Simulation summary

With r2SCAN meta-GGA, we obtain for Al6CuRu2 (C2/m) (-1.2% uniaxial strain along [100]) a near-Fermi-level density of states (DOS, window half-width ≈ 0.2 eV) of 0.186 states/eV per atom, a total energy per atom referenced to zero strain of 1.459 meV per atom and a tension-positive uniaxial stress of -2.747 GPa.
With DFT (PBEsol), we obtain for BiTi7 (I4/mmm) (+1.5% biaxial strain in the (110) plane) (remark: doubtful: the average over energy may be far from the value at the Fermi level itself, and can even change the other way) a near-Fermi-level density of states (DOS, window half-width ≈ 0.2 eV) of 1.350 states/eV per atom.
Calculations on CoGeO2 (Cm) (on the lattice of MnGeO2) with rev-vdW-DF2 yield a near-Fermi-level density of states (DOS, window half-width ≈ 0.2 eV) of 0.932 states/eV per atom and a highest spin moment of any atom of 1.941 μB.
Calculations on TaVSiC3 (P3m1) (+1% uniaxial strain along [1-100]) with LAK yield a near-Fermi-level density of states (DOS, window half-width ≈ 0.2 eV) of 0.411 states/eV per atom.
Calculations on RePtS2Se2 (Cm) (on the lattice of TaPtS2Se2) with rev-vdW-DF2 yield a near-Fermi-level density of states (DOS, window half-width ≈ 0.2 eV) of 0.664 states/eV per atom.
Calculations on Sr4Au3Sb (I4/mmm) (-1% biaxial strain in the (001) plane) with DFT (PBEsol) yield a near-Fermi-level density of states (DOS, window half-width ≈ 0.2 eV) of 0.546 states/eV per atom, a total energy per atom referenced to zero strain of 1.286 meV per atom and an average in-plane stress (σxx + σyy)/2 (tensile > 0) of -0.766 GPa.
With DFT (PBEsol), we obtain for InZnEu (Imm2) (+0.8% biaxial strain in the (001) plane) (remark: doubtful) a near-Fermi-level density of states (DOS, window half-width ≈ 0.2 eV) of 1.731 states/eV per atom.
With vdW-DF-C09, we obtain for TiHfSSe3 (Pm) (+1.5% shear strain between [010] and [100]) a near-Fermi-level density of states (DOS, window half-width ≈ 0.2 eV) of 0.124 states/eV per atom.
Calculations on CoMo6 (R-3m) (at 1.5 GPa) with r2SCAN meta-GGA yield a near-Fermi-level density of states (DOS, window half-width ≈ 0.2 eV) of 0.689 states/eV per atom, a spin polarization near EF of 6.73 % and a highest spin moment of any atom of 1.877 μB.
With TPSS, we obtain for Al2Co4WTa (P4/mmm) a near-Fermi-level density of states (DOS, window half-width ≈ 0.2 eV) of 0.460 states/eV per atom, a spin polarization near EF of 15.69 % and a highest spin moment of any atom of 1.153 μB.
With r2SCAN meta-GGA, we obtain for Fe2Ca2N3 (C2/m) a near-Fermi-level density of states (DOS, window half-width ≈ 0.2 eV) of 0.663 states/eV per atom.
Calculations on Mn2TaSc2 (Cmmm) with BEEF-vdW yield a near-Fermi-level density of states (DOS, window half-width ≈ 0.2 eV) of 0.982 states/eV per atom, a spin polarization near EF of -46.95 % and a highest spin moment of any atom of 1.193 μB.